Simulation summary

When an O atom (bonded to 3 Al at 1.81 to 1.88 Å; 4.8 Å into the amorphous Al2O3 from the interface) in a stack of amorphous Al2O3/amorphous InGaZnO4 heterostructure is calculated with PBEsol ΔSCF on HSE06 geometries (remark: atoms' shifts narrowly missed their lab check; one small model of the interface), the O 1s BE shift (reference: mean peak position inside the amorphous Al2O3 film) is -0.45 eV, the initial-state O 1s core-level shift with respect to the average line position inside the a-Al2O3 is -0.39 eV and the final-state term of ΔEB(O 1s) relative to the mean line inside the a-Al2O3 is -0.06 eV. We ran rev-vdW-DF2 on SiH2Cl adsorbed on Ni/Si-terminated NiSi(111) precovered with 1.3 iPr-amd per nm² (1.54 nm² cell, iPr-amd: N,N'-diisopropylacetamidinate) (remark: this method missed its lab check on clean surfaces) and found that its formation energy relative to SiH4(g), HCl(g) and H2(g) is -1.68 eV. When the gas-phase ligand exchange Sn(CH3)4 + Si(CH3)3(N(CH3)2) → Sn(N(CH3)2)(CH3)3 + Si(CH3)4 is calculated with ωB97M-V//ωB97X-D3(BJ), the Eckart tunneling coefficient of the highest-lying transition state at 100 °C is 1, the Eckart tunneling coefficient of the highest-lying transition state at 200 °C is 1, the Eckart tunneling coefficient of the highest-lying transition state at 300 °C is 1 and the Eckart tunneling coefficient of the highest-lying transition state at 400 °C is 1. When a surface W atom (bonded to 10 W, and to C and Al of the adsorbate; 0.1 Å above the adsorbate-free surface's top heavy atom) beside intact adsorbed AlMe2(OiPr) on bare (110)-oriented tungsten surface (coverage 0.88 per nm²) is calculated with r²SCAN+rVV10 (remark: at best metastable, as a reacted form is lower), the minimum W–W bond length is 2.73 angstrom, the d_max(W–W) is 3.22 angstrom, the W–C(ads) bond length is 2.50 angstrom and the W–Al(ads) bond length is 2.79 angstrom. When atomic nitrogen incorporated interstitially just below the (10-11)-oriented Ru surface (1.5 N atoms/nm², most stable site 2.15 to 4.3 Å deep) is calculated with rev-vdW-DF2 (remark: this method missed its lab check on pure metals), the absorption energy of N relative to NH3(g) − 3/2 H2(g) (negative = exothermic) is 2.39 eV and the energy relative to adsorbed N is 2.73 eV. When the reaction Ni(CH2CHCH2)2* → Ni(CH2CHCH2)* + CH2CHCH2* on Ni-terminated δ-Ni2Si(100) (axes b < a < c) precovered with 7.6 H per nm² (1.05 nm² cell) is calculated with harmonic transition-state theory on rev-vdW-DF2 (remark: this method missed its lab check on clean surfaces' barriers; may be too fast, as any rise to the separated fragments isn't counted), the decadic logarithm of the forward rate coefficient in s⁻¹ at 200 °C is 12.3, the decadic logarithm of the forward rate coefficient in s⁻¹ at 300 °C is 12.4, the decadic logarithm of the forward rate coefficient in s⁻¹ at 400 °C is 12.4 and the log10 of the reactive sticking coefficient at 300 °C, neglecting site blocking by the layer is 0.0. We ran RPBE ΔSCF on r²SCAN+rVV10 geometries on a C atom (bonded to N and 3 C; one of 2 alike) of intact adsorbed SiH2(NHtBu)2 on pristine (001) facet of C54-type TiSi2 (coverage 0.64 per nm²) (remark: not checked against measurements; the thin slab distorts; the surface is metastable, as it has a lower form; at best metastable, as a reacted form is lower; the hole is probably overscreened in this small cell) and found that its core-level C 1s binding-energy shift (relative to C bonded to N and 3 C in gaseous SiH2(NHtBu)2, after adding the adsorbate-free surface's work function) is -0.83 eV. When Se-substitutional Al in freestanding ML 1T-PtSe2 is calculated with dielectric-dependent range-separated hybrid r²SCAN (remark: such values missed their lab check), the (+/0) level relative to the valence band maximum is 0.62 eV, the (+/0) level's depth below the conduction band minimum is 1.85 eV, the vacuum-aligned ε(+1/0) is -5.82 eV, the (0/-) level relative to the valence band maximum is 1.29 eV, the (0/-) level's depth below the conduction band minimum is 1.18 eV and the vacuum-aligned ε(0/-1) is -5.15 eV. When silicon at the Σ5 (310)[001] symmetric tilt grain boundary in bcc tantalum (substituting for Ta 0.8 Å from the boundary plane, one solute atom per 1.04 nm²) is calculated with r2SCAN (remark: this method missed its lab check), the E_seg vs. substitutional solute in bulk Ta (E_seg < 0: segregation favored) is -1.18 eV. When a Zn atom (bonded to 4 O; 3.69 Å from the defect) at an O vacancy (charge +2; the missing O was bonded to 1 In and 2 Zn; nearest metals Zn at 2.1 Å, Zn at 2.1 Å, In at 2.5 Å, In at 3.4 Å and Zn at 3.5 Å) in amorphous In-Zn-O with In:Zn = 1:1 is calculated with HSE06 on r²SCAN geometries (remark: such values missed their lab check; a learned potential made the glass), the ⁶⁷Zn quadrupole coupling constant (C_Q) is 24.7 MHz. We ran HSE06 on V_O near the GeO2/Ge(001) interface (0.9 Å into the amorphous GeO2 from interface 2, at a site bonded to 2 Ge) (remark: one site in one model) and found that its total spin magnetic moment (q = +1) is 1 Bohr magnetons, its minimum Ge–Ge distance across the vacancy (q = +1) is 4.80 angstrom and its Hirshfeld spin population of the most spin-polarized atom, Ge, charge state +1 is 0.30 Bohr magnetons. When the protonolysis reaction In(CH3)2Cl(g) + HCl(g) → In(CH3)Cl2(g) + CH4(g) is calculated with transition-state theory with Eckart tunneling on r²SCAN-D4//ωB97X-D3(BJ) (remark: the same calculation in ωB97M-V missed its lab check on rates), the log₁₀[k∞(100 °C)/(cm³ molec⁻¹ s⁻¹)] is -15.5, the log₁₀[k∞(200 °C)/(cm³ molec⁻¹ s⁻¹)] is -15.0, the log₁₀[k∞(300 °C)/(cm³ molec⁻¹ s⁻¹)] is -14.6 and the log₁₀[k∞(400 °C)/(cm³ molec⁻¹ s⁻¹)] is -14.3. When an In atom (neighbours O at 2.13, 2.15, 2.17, 2.19 and 2.46 Å; H at 1.84 Å; nearest metal In at 2.98 Å; 1.84 Å from the defect) at an O vacancy holding one H (charge +1; as H on metal; the missing O was bonded to 3 In and 2 Zn; nearest metals Zn at 1.9 Å, In at 2.1 Å, In at 2.5 Å, In at 2.7 Å and Zn at 2.7 Å) in amorphous In-Zn-O with In:Zn = 1:2 is calculated with r²SCAN ΔSCF (remark: not checked against measurements; a learned potential made the glass; without the cell's charged background, about 0.2 eV higher per unit of positive charge), the In 3d BE shift vs. mean In BE of the defect-free film is -0.08 eV. When Au substituting for Ge in tetragonal GeO2 (net spin 1 μB at charge 0 and 2 μB at charge -1) is calculated with r2SCAN (remark: such values missed their lab check), the photoluminescence linewidth at 0 K for recombination of a valence-band hole with the defect in charge state -1 is 0.55 eV. We ran B3LYP-D4/C-PCM with 12 explicit outer waters on [WO(C7H4O3)(OH)2(H2O)] (solvent: water) (octahedral, singlet, ligand bound by 1 carboxyl O and 1 phenolic O; ligand, in any protonation state: salicylate) and found that its H-bond count with outer waters (solute as acceptor) is 5. We ran r²SCAN+rVV10 on zinc blende AlN co-doped with 8.33% Sr and 8.33% Ti on the cation sites (stress-free, one quasi-random Al40Sr4Ti4N48 cell) and found that its cell volume per cation is 22.37 Å3. When the aqueous cleavage of the Si-O bond of Si(OSiH3)3-OH (a cluster model of SiO2) by HO2⁻ (keeping its O-O bond) (3 further explicit waters, etchant at 1 mol/L, associative path) is calculated with ωB97M-V/C-PCM//B3LYP-D4 (remark: this method missed its lab check), the log10 of the Eyring rate constant per bond (s⁻¹) at 25 °C and 1 M etchant is 0.4. When an O vacancy decorated with NH near the interface of amorphous HfO2 on amorphous SiO2 (0.3 Å into the amorphous HfO2 from interface 1) is calculated with HISS (remark: one site in one model; shallow levels aren't counted; includes a wider rearrangement of the stack), the stable charge state at the VBM of amorphous HfO2 is 2 e and the q at EF = E_CBM of amorphous HfO2 is -2 e. We ran r²SCAN+rVV10 on a wurtzite Al0.67Sc0.33N(0001) thin-film capacitor with its top and bottom Pt(111) electrodes shorted together (8 cation planes thick, ordered alloy with zigzag chains of the rarer cation, fcc Pt strained to fit the film, abrupt single-domain model, polarized from bottom to top, with one added H atom in the layer of cation plane 4 from the bottom, one per 55 Å², neutral cell, planes counted from the interface that the polarization points away from) (remark: not checked against measurements) and found that its N(EF) in cation plane 7 is 0.0082 per eV per cation and its N(EF) in cation plane 8 is 0.017 per eV per cation. We ran HISS on a complex of P substituting for Si and an O interstitial in alpha-quartz O2Si (net spin 1 μB at charge 0 and 0 μB at charge -1, in a metastable form at charge 0) and found that its configuration-coordinate difference ΔQ between the q = 0 and q = -1 equilibrium geometries is 4.60 amu^½ Å and its maximum atomic displacement between charge states 0 and -1 is 0.62 angstrom. When an O atom (bonded to 1 In and 2 Ga; 2.44 Å from the defect) at interstitial H (charge -1; as H on metal; nearest metals Ga at 1.5 Å, Ga at 2.6 Å, Ga at 2.7 Å, In at 2.8 Å and Ga at 3.1 Å) in amorphous In-Ga oxide (In:Ga = 1:5) is calculated with r2SCAN (remark: not checked against measurements; a learned potential made the glass; usually not the lowest form at this charge; includes a lasting rearrangement of the glass; without the cell's charged background, about 0.2 eV higher per unit of positive charge; with the core hole its sign may differ), the initial-state O 1s core-level binding energy shift relative to the O average in the defect-free film is -0.04 eV and the O 1s BE shift (initial state only, same atom, defective minus pristine) is 0.00 eV. When an ordered monolayer of the thiol C8H18S (R-SH → RS* + H*, R = octyl, H* on a surface anion) on bare tetragonal SrTiO3(001), SrO-ended (3.3 molecules per nm², 1 per cell) is calculated with optB88-vdW on rev-vdW-DF2 geometries (remark: not checked against measurements), the monolayer formation energy per molecule from the uncoated substrate and the vapor (negative values favorable) is -2.19 eV. We ran ωB97X-D3(BJ) on the transition state of the gas-phase protolysis Mo(CH2CHCH2)Cp(CO)2 + H2O2 → Mo(OOH)Cp(CO)2 + CH3CHCH2 (singlet path) and found that its modulus of the imaginary frequency ω‡ is 1192 cm^-1 and its net Hirshfeld charge on the first reactant moiety is 0.06 e. When an In vacancy near the interface of HfO2 on In-terminated InAs(001) (6.7 Å into the InAs from interface 2, the lower cation-terminated (001) face of InAs against HfO2, at a site bonded to 4 As) is calculated with TASK (remark: one site in one model; a metastable level in HSE06; the defect moves or rebonds away from this site; a broken-symmetry spin state; the same calculation in HSE06 missed its lab check), the energy of the 0/-1 transition level relative to the valence-band edge of InAs is 0.50 eV. We ran HSE06 (partly with r²SCAN force constants) + T-matrix and Boltzmann transport on Cu on Hf's site in monoclinic HfO2 [P21/c] (charge -2, 1 unpaired electron, Cu relaxed off the site, no free-carrier scattering, 1e20 defects/cm³) (remark: the same calculation in r2SCAN missed its lab check on dopants that give free carriers; the defect's scattering is probably a little low; leaves out scattering by the defect's spin or reorientation; the host's anharmonic force constants fit less well than usual) and found that its mode-averaged phonon-defect scattering rate at 1.5 THz with only the interatomic force constants (IFCs) perturbed is 11 ns⁻¹, its mode-averaged phonon-defect scattering rate at 2 THz with only the interatomic force constants (IFCs) perturbed is 69 ns⁻¹, its mode-averaged phonon-defect scattering rate at 3 THz with only the interatomic force constants (IFCs) perturbed is 68 ns⁻¹, its mode-averaged phonon-defect scattering rate at 4 THz with only the interatomic force constants (IFCs) perturbed is 72 ns⁻¹, its mode-averaged phonon-defect scattering rate at 6 THz with only the interatomic force constants (IFCs) perturbed is 94 ns⁻¹ and its mode-averaged phonon-defect scattering rate at 8 THz with only the interatomic force constants (IFCs) perturbed is 95 ns⁻¹. When CH3C(CH3)CH3* dissociation to CH3C(CH2)CH3* + H* over Si-precovered, Si-terminated tetragonal WSi2(112) (14.5 adatoms/nm²) (1.24 nm² cell) is calculated with rev-vdW-DF2 (remark: this method missed its lab check on clean surfaces' barriers; the surface itself rearranges; the layer rearranges into a lower form than its reference; an adsorbed state may be short-lived; the search may have missed a lower arrangement of the layer), the forward barrier Ea,fwd, referenced to the adsorbed reactant is 1.75 eV. We ran DD-PBE0 on Cl on O's site in amorphous In-Zn oxide (In:Zn = 1:3) (at an O site originally bonded to Zn at 1.98 Å, Zn at 2.03 Å, Zn at 2.04 Å, In at 2.06 Å) (remark: a learned potential made the glass; not checked against measurements; one site in one model) and found that its Fermi level, counted upwards from the conduction band minimum, at which the ion takes two electrons and parts into a neutral O vacancy and a distant ion (charge +1) is 0.22 eV. We ran HSE06 on Co substituting for Ti in anatase (O2Ti) (charge +1, spin 1, about Cs symmetry, nucleus: O with 3 Ti at 1.92 to 1.99 Å, 4.22 Å from the atom with the most spin, mean of 2 alike) (remark: a lower, rearranged state exists) and found that its net p-electron spin within the atom's projector augmented-wave sphere is 0.024 electrons. We ran B2GP-PLYP-D3(BJ)//ωB97X-D3(BJ) on the gas-phase ion-pair formation e⁻ + Co(C2Me2)(CO)2(NO) → Co(C2Me2)(CO)(NO)⁻ + CO⁺ + e⁻ (C2Me2: 2-butyne) (remark: not checked against measurements; the double hybrid and the other functionals disagree) and found that its thermodynamic threshold (T = 0 K) is 15.04 eV. We ran RPBE//rev-vdW-DF2 on AlH(CH3)2 on the Al/Cu-terminated (101) facet of the θ phase of CuAl2 (remark: the same calculation in rev-vdW-DF2 missed its lab check on binding energies) and found that its ΔG of adsorption at 200 °C and a pressure of 10 Pa, harmonic adsorbate model is 0.52 eV, its ΔG of adsorption at 300 °C and a pressure of 10 Pa, harmonic adsorbate model is 0.78 eV and its ΔG of adsorption at 400 °C and a pressure of 10 Pa, harmonic adsorbate model is 1.03 eV. When C on O's site next to La on Zr's site in HfZrO4 [Pc] (polar orthorhombic phase, Hf and Zr in alternate (001) planes, charge -1, on the O site with 2 Hf at 2.13 to 2.25 Å and 2 Zr at 2.13 to 2.26 Å, atom: C with 1 O at 1.57 Å, 2 Hf at 2.12 to 2.36 Å, 1 Zr at 2.13 Å and 1 La at 2.47 Å, part of the defect) is calculated with r²SCAN ΔSCF (remark: such values missed their lab check), the C 1s XPS chemical shift vs. C on the O site (q = -2) is 2.59 eV, the C 1s initial-state CLS vs. C_O (q = -2) is 2.31 eV and the final-state contribution to the C 1s core-level shift relative to C on the O site in charge state -2 is 0.28 eV. We ran CCSD(T)//ωB97X-D3(BJ) on the protonolysis reaction SiH2I2(g) + (CH3)2NNH2(g) → SiHI2NHN(CH3)2(g) + H2(g) (remark: the same calculation in ωB97M-V missed its lab check on activation energies; its basis overbinds saddles with such heavy atoms, so the barrier is probably too low) and found that its ΔH‡(298 K) relative to separated reactants on the singlet surface is 140.2 kJ mol⁻¹.